First-principles data

crystal; symmetry; case; functional; remark; result
Mo₇Nb; P4/mmm, no. 123; Ti(Mo) (site 1 of 4), site fraction 1/28; r²SCAN; -; near-Fermi-level density of states (DOS, window half-width ≈ 0.4 eV) 0.488 states/eV per atom
AsHfPZr; P6̄m2, no. 187; -; HSE; -; near-Fermi-level density of states (DOS, window half-width ≈ 0.4 eV) 0.234 states/eV per atom
TiAl2; P63/mmc; neutral Ti vacancy, 36-atom cell; MS-PBEl; -; near-Fermi-level density of states (DOS, window half-width ≈ 0.4 eV) 0.470 states/eV per atom
HfN₇Zr₆; C2/m, no. 12; neutral V(N) (site 2 of 4), 28 atoms/cell; r²SCAN; -; near-Fermi-level density of states (DOS, window half-width ≈ 0.4 eV) 0.324 states/eV per atom
AlS₃Y₄; Cmmm, no. 65; neutral V(Y) (next to 2 Al and 4 S), 32 atoms/cell; SOGGA; -; near-Fermi-level density of states (DOS, window half-width ≈ 0.4 eV) 0.409 states/eV per atom
MoNbS₂Se₂; P6̄m2, no. 187; In(Mo), site fraction 1/4; DFT-LDA; doubtful: the cells may differ in a second way, such as a distortion that only some of them made, so their differences needn't come from the stated change; near-Fermi-level density of states (DOS, window half-width ≈ 0.4 eV) 0.679 states/eV per atom
B2 AgLa; -; -; r²SCAN; -; near-Fermi-level density of states (DOS, window half-width ≈ 0.4 eV) 0.983 states/eV per atom
Au₂Ba₃In₇; C2/m, no. 12; neutral Bᵢ, 36 atoms/cell; r²SCAN; -; near-Fermi-level density of states (DOS, window half-width ≈ 0.4 eV) 0.420 states/eV per atom
ScCuGe; P31m; -; r²SCAN; -; near-Fermi-level density of states (DOS, window half-width ≈ 0.4 eV) 0.189 states/eV per atom
AlIn₂Mg₉; P4/mmm, no. 123; -; optB86b-vdW; -; near-Fermi-level density of states (DOS, window half-width ≈ 0.4 eV) 0.405 states/eV per atom
Ta2RuSi2; C2/m; Zr substituting for Ta (10-fold site), 1 in 12; r²SCAN+rVV10; -; near-Fermi-level density of states (DOS, window half-width ≈ 0.4 eV) 0.442 states/eV per atom
Nb2Mn3Al; P63/mmc; -; rev-vdW-DF2; -; "near-Fermi-level density of states (DOS, window half-width ≈ 0.4 eV) 1.184 states/eV per atom; spin polarisation of the electronic states near the Fermi level 41.75 %; maximum site-projected spin moment 0.882 Bohr magnetons"
Al₂BaSi₂; I4/mmm, no. 139; neutral V(Al), 25 atoms/cell; OFR2; -; near-Fermi-level density of states (DOS, window half-width ≈ 0.4 eV) 0.363 states/eV per atom
MgGa2; Fd-3m; -; r²SCAN; -; near-Fermi-level density of states (DOS, window half-width ≈ 0.4 eV) 0.413 states/eV per atom
Al₆CuRh₅; Immm, no. 71; -; rev-vdW-DF2; -; near-Fermi-level density of states (DOS, window half-width ≈ 0.4 eV) 0.345 states/eV per atom
AgF₅Rh; C2/c, no. 15; neutral V(F) (site 1 of 3), 28 atoms/cell; HSE; -; "near-Fermi-level density of states (DOS, window half-width ≈ 0.4 eV) 0.193 states/eV per atom; spin polarisation of the electronic states near the Fermi level -95.39 %; net spin magnetic moment per cell 5 Bohr magnetons; maximum site-projected spin moment 0.701 Bohr magnetons"
BiMo₆Se₈; R3̄, no. 148; P(Se) (4-fold site), site fraction 1/16; GGA-PBEsol; -; near-Fermi-level density of states (DOS, window half-width ≈ 0.4 eV) 0.462 states/eV per atom
Al₉Ni₂; P2₁/c, no. 14; -; HSE; -; near-Fermi-level density of states (DOS, window half-width ≈ 0.4 eV) 0.279 states/eV per atom
C₄MoNbTi₆; R3m, no. 160; -; r²SCAN; -; near-Fermi-level density of states (DOS, window half-width ≈ 0.4 eV) 0.684 states/eV per atom
Ni₅Si; Cmmm, no. 65; neutral V(Ni) (site 3 of 3), 36 atoms/cell; r²SCAN; -; "near-Fermi-level density of states (DOS, window half-width ≈ 0.4 eV) 0.812 states/eV per atom; spin polarisation of the electronic states near the Fermi level -44.14 %; maximum site-projected spin moment 0.506 Bohr magnetons"
As₂Bi₃SbY₆; P1̄, no. 2; -; MS0; -; near-Fermi-level density of states (DOS, window half-width ≈ 0.4 eV) 0.155 states/eV per atom
AgIn₃Ti₄; Fmmm, no. 69; -; HSE; -; near-Fermi-level density of states (DOS, window half-width ≈ 0.4 eV) 0.698 states/eV per atom
PdSnTi₆; Pm3̄, no. 200; neutral Sn(Ti), 32 atoms/cell; GGA-PBEsol; -; near-Fermi-level density of states (DOS, window half-width ≈ 0.4 eV) 1.159 states/eV per atom
TiNi5Si; P4/mmm; Co substituting for Ni (12-fold site), 1 in 20; r²SCAN+rVV10; -; near-Fermi-level density of states (DOS, window half-width ≈ 0.4 eV) 0.212 states/eV per atom
Co₅Fe₃Pd₂; P3m1, no. 156; Al(Fe) (site 3 of 3), 11.1% Al doping; DFT-LDA; doubtful: the cells may differ in a second way, such as a distortion that only some of them made, so their differences needn't come from the stated change; "near-Fermi-level density of states (DOS, window half-width ≈ 0.4 eV) 1.302 states/eV per atom; spin polarisation of the electronic states near the Fermi level -43.44 %; net spin magnetic moment per cell 45.28 Bohr magnetons; maximum site-projected spin moment 2.586 Bohr magnetons"
LiO₈W₂Yb; P2/c, no. 13; neutral V(Yb), 48 atoms/cell; GGA-PBEsol; doubtful; near-Fermi-level density of states (DOS, window half-width ≈ 0.4 eV) 1.232 states/eV per atom
FeIr₂Ti₃; P4/mmm, no. 123; Mg(Ti) (13-fold site), 8.33% Mg doping; r²SCAN; -; near-Fermi-level density of states (DOS, window half-width ≈ 0.4 eV) 0.650 states/eV per atom
CN₄V₂W₃; P3m1, no. 156; neutral v(N) (site 3 of 4), 40 atoms/cell; HISS; -; near-Fermi-level density of states (DOS, window half-width ≈ 0.4 eV) 0.149 states/eV per atom
AlIr₂Mg₂; Immm, no. 71; neutral V(Mg), 30 atoms/cell; r²SCAN-L; -; near-Fermi-level density of states (DOS, window half-width ≈ 0.4 eV) 0.430 states/eV per atom
Au₅Ni₃; Cmmm, no. 65; -; GGA-PBEsol; -; "near-Fermi-level density of states (DOS, window half-width ≈ 0.4 eV) 1.402 states/eV per atom; spin polarisation of the electronic states near the Fermi level -12.45 %; maximum site-projected spin moment 0.129 Bohr magnetons"
AuIn₄Ti₅; P4/mmm, no. 123; neutral In(Ti) (site 2 of 3), 40 atoms/cell; GGA-PBEsol; -; near-Fermi-level density of states (DOS, window half-width ≈ 0.4 eV) 0.882 states/eV per atom
Nb14MoIn; P4/mmm; neutral Nb vacancy (site 5 of 5), 32-atom cell; GGA-PBEsol; -; near-Fermi-level density of states (DOS, window half-width ≈ 0.4 eV) 1.060 states/eV per atom